First-principles data

- InSc4S2 (Cmcm): r²SCAN 3d orbital population per Sc atom (occupied states) 1.9, occupied Sc 3d band centre relative to EF -2.21 eV, 5s orbital population per In atom (occupied states) 1.3, occupied In 5s band centre relative to EF -5.69 eV, 5p orbital population per In atom (occupied states) 2.8, occupied In 5p band centre relative to EF -1.69 eV
- LaCu2InGe (P4/nmm): r²SCAN absorption cross section per unit volume of a small sphere in water from 400 to 700 nm 17 μm²/μm³, absorption cross section per unit volume of a small sphere in water from 700 to 1350 nm 8.3 μm²/μm³
- PtMg4Sr (Pmma): r²SCAN absorption cross section per unit volume of a small sphere in water from 400 to 700 nm 28 μm²/μm³, absorption cross section per unit volume of a small sphere in water from 700 to 1350 nm 4.4 μm²/μm³
- RhZnBa2O6 (Fm-3m): r²SCAN shifted to the HSE06 gap long-wavelength refractive index 3.00, ε_inf 9.02, index of refraction at 589 nm 2.27, direct absorption edge (α = 1 μm⁻¹) 1.55 eV, computed absorption edge offset above Eg 0.36 eV, direct absorption edge (α = 10 μm⁻¹) 1.63 eV
- ZnSr2Si (Amm2): r²SCAN product of resistivity and electron mean free path along the least favourable axis 54.8 ×10⁻¹⁶ Ω m², transport spin polarization 26 %
- In2AuLa3 (P4/mmm): r²SCAN indium electric field gradient (Vzz) -11.0 ×10²¹ V/m², electric field gradient asymmetry η at the indium nucleus 0.00, modulus of the indium nuclear quadrupole coupling e²Qq/h 205 MHz, highest pure quadrupole resonance frequency of indium 34.1 MHz
- Eu4Na5Si4O16F (I-4): r²SCAN modulus of rigidity (G) 46.1 GPa, elastic modulus (E) 120 GPa, Poisson's ratio ν 0.31, D_calc 4.88 g/cm3, hydrostatic bulk modulus 103 GPa, universal anisotropy 0.13
- SmTl2RbBr6 (R3): HSE (remark: 4f levels left out) computed Eg (direct) 4.88 eV